We ran r2SCAN+rVV10 on BF3(ads) on surface-fluorinated monoclinic-phase HfO2(-111) with 18.3 F per 100 Å² (coverage 0.76 × 10¹⁴ cm⁻², molecular state) (remark: not checked against measurements; the surface is metastable, as it has a lower form; a bond of the surface opens) and found that its adsorption energy (negative if bound) is -0.67 eV.
We ran HSE06-D3//r2SCAN+rVV10 on HfCl4 on am-Al2O3 with a surface OH concentration of 7.2×10¹⁴ cm⁻² (coverage 0.90 × 10¹⁴ cm⁻², molecular state) (remark: not checked against measurements; one small patch, and a learned potential made the glass; the surface is metastable, as it has a lower form; a bond of the surface opens) and found that its adsorption energy (negative if bound) is -2.77 eV.